1. a-InGaZnO$_{4}$, O atom (neighbours Ga at 1.85 Å (which has 4 O), Zn at 1.95 Å (5 O), Ga at 2.00 Å (5 O)), no defects, quench #6, broadening = 1 eV, energy calibrated to expt. ZnO peak: LAK with a full core hole on r2SCAN geometries (remark: such values missed their lab check; a learned potential made the glass) onset energy of the oxygen K-edge NEXAFS spectrum at the 0.25 Mb level 531.95 eV, normalized first moment of the O K-edge XAS spectrum over 528–548 eV 538.79 eV, location of the 1st of 3 maxima in the O K-edge absorption cross-section 534.7 eV, absorption peak position E$_{peak}$ at the O K edge (peak 2 of 3) 538.7 eV, O K-edge XAS peak energy E$_{peak}$ (3rd of 3) 543.1 eV